First-principles data

Crystal & Space group & Functional & Calculated smallest direct gap [eV] \\
\hline
Rb2AuF & R-3m & HSE06 hybrid DFT & 3.128 \\
As4SeS & P-1, no. 2 & r2SCAN+rVV10 & 0.235 \\